Within PBEsol, Zr<sub>4</sub>MoGa [P4/mcc] is found to have a volume of 20.0 Å³ per atom. Within LDA, ZrRu3N4 [Cmmm] (at 12 GPa) is found to have a density of states within about 0.2 eV of the Fermi level of 0.928 states/eV per atom.